Relaxed structures from a DFT study of the aqueous cleavage of the Si-Si bond of Si(SiH3)(OH)2-SiH3 (a cluster model of silicon) by HF; 4 further explicit waters

They can include metastable forms and fragments. Learned potentials proposed many of the starting structures.

The reactants' complex (1 F, 17 H, 6 O and 3 Si atoms, singlet), relaxed in B3LYP-D4 in a continuum of water:
27
pbc="F F F"
O -0.861 -1.072 -0.529
Si -0.711 -0.446 1.009
O 0.291 0.88 1.025
Si 0.32 -1.995 2.449
Si -2.896 0.202 1.592
F 1.219 -2.356 -1.609
O -0.401 0.891 -2.488
O -0.461 2.876 -0.58
O 2.087 -0.255 -2.271
O 2.871 0.762 0.075
H -0.131 -1.636 -0.885
H -0.004 1.681 0.504
H 0.38 -1.452 3.832
H 1.708 -2.279 1.991
H -0.441 -3.272 2.475
H -2.91 0.834 2.938
H -3.807 -0.974 1.616
H -3.421 1.185 0.605
H 1.65 -1.416 -1.931
H -0.913 0.865 -3.311
H -0.769 0.181 -1.914
H -1.366 3.183 -0.416
H -0.523 2.3 -1.378
H 2.445 0.148 -1.428
H 1.263 0.256 -2.474
H 3.395 0.124 0.583
H 1.988 0.782 0.517

The products' complex (1 F, 17 H, 6 O and 3 Si atoms, singlet), relaxed in B3LYP-D4 in a continuum of water:
27
pbc="F F F"
O -0.913 1.724 -0.01
Si -0.601 1.069 1.456
O -0.532 -0.555 1.42
Si 1.283 1.936 2.539
Si 2.473 -1.648 0.603
F -1.912 1.508 2.318
O -3.134 0.544 -1.285
O 0.724 1.271 -2.01
O 0.202 -1.34 -2.566
O -1.763 -1.711 -0.667
H -2.451 1.097 -0.844
H -0.991 -1.054 0.69
H 1.044 3.362 2.882
H 2.462 1.848 1.642
H 1.56 1.178 3.785
H 2.209 -0.421 -0.181
H 3.812 -2.175 0.231
H 2.472 -1.331 2.051
H -0.259 1.571 -0.764
H -3.957 0.732 -0.809
H -0.197 -1.46 -3.441
H 0.573 0.319 -2.249
H 1.644 1.309 -1.706
H -0.514 -1.564 -1.925
H 1.453 -2.68 0.306
H -2.271 -2.529 -0.556
H -2.415 -1.003 -0.91

An intermediate (1 F, 17 H, 6 O and 3 Si atoms, singlet), relaxed in B3LYP-D4 in a continuum of water:
27
pbc="F F F"
O -0.38 0.862 0.777
Si -0.882 -0.886 0.914
O 0.335 -1.334 -0.217
Si -3.027 -0.392 0.074
Si -0.364 -1.039 3.21
F -1.398 -2.597 1.005
O -0.238 -0.31 -2.733
O -0.138 1.948 -1.444
O 2.803 -0.113 -0.285
O 2.397 2.383 -1.253
H 0.461 1.078 1.211
H 0.409 -2.297 -0.312
H -4.057 -0.607 1.131
H -3.208 1.001 -0.425
H -3.382 -1.309 -1.049
H 0.417 -2.273 3.512
H -1.613 -1.117 4.021
H 0.42 0.116 3.741
H 2.872 2.469 -2.094
H 0.028 -0.797 -1.916
H 0.483 -0.45 -3.366
H -0.202 1.155 -2.073
H -0.29 1.508 -0.474
H 1.921 -0.554 -0.231
H 3.151 -0.132 0.619
H 0.852 2.206 -1.442
H 2.631 1.482 -0.902

An intermediate (1 F, 17 H, 6 O and 3 Si atoms, singlet), relaxed in B3LYP-D4 in a continuum of water:
27
pbc="F F F"
O -1.5 1.167 0.319
Si -1.353 -0.136 1.315
O 0.225 -0.533 1.533
Si -2.672 -1.951 0.654
Si 1.014 -2.561 -0.779
F -1.867 0.445 2.738
O -0.196 0.64 -2.009
O 1.939 1.443 1.201
O 2.375 1.303 -1.29
O 0.156 3.296 1.176
H -1.101 1.052 -0.584
H 0.561 -1.271 0.845
H -2.419 -2.234 -0.781
H -2.343 -3.151 1.463
H -4.109 -1.615 0.836
H 0.427 -2.035 -2.093
H 2.44 -2.759 -1.267
H 0.525 -3.993 -0.915
H -0.113 3.654 2.037
H -0.555 0.956 -2.853
H -0.117 -0.331 -2.106
H 1.313 2.254 1.265
H 1.344 0.648 1.399
H 2.947 0.562 -1.545
H 2.18 1.363 0.19
H -0.578 2.706 0.895
H 1.478 1.079 -1.645
